Computed values

Within r2SCAN on r2SCAN+rVV10 geometries, a C atom (in C3H10N, which has no bond to the surface; bonded to 2 H, N and C) of reacted HNEtMe (turned into C3H10N (with H from the slab, with no bond to the surface)) on (101) surface of α-cristobalite SiO2 with a single-silanol density of 4.9 nm⁻² (adsorbed at an areal density of 0.61/nm²) (remark: other products may be lower) is found to have a ground-state partial charge on C from Bader analysis of 0.30 e, a q_Bader(C) with the core hole (hole charge included) of -0.77 e and a Bader electron gain ΔN of the adsorbate in response to core ionization (overestimates the transferred charge) of 0.08.
A C atom (bonded to 3 H and Pt, and to Ru of the surface) of intact adsorbed Pt(MeCp)Me3 on Ru(0001) surface with a 1/4 ML p(2×2) oxygen adlayer in hcp hollow sites (adsorbed at an areal density of 0.99/nm²) was studied in r2SCAN on r2SCAN+rVV10 geometries (remark: partly dissociated, with a bond stretched by over 18%), where its ground-state partial charge on C from Bader analysis equals -0.19 e, its q_Bader(C) with the core hole (hole charge included) equals -1.07 e and its Bader electron gain ΔN of the adsorbate in response to core ionization (overestimates the transferred charge) equals 0.63.